Computed values

Mg in place of Al at the 180° domain wall on (21-30) in wurtzite AlN, an IDB* with a kink every 2½ cells, whose step moves those kinks, charge -1, one defect per 82 Å² of wall
functional: r²SCAN+rVV10
shortest bond length of Mg at its most favourable position at the domain wall: 1.99 angstrom
Mg Bader charge at the energetically favoured wall site: 1.69 e
distance from Mg to its nearest bonded neighbor in the preferred domain: 2.02 angstrom
Bader charge of Mg in its preferred domain: 1.69 e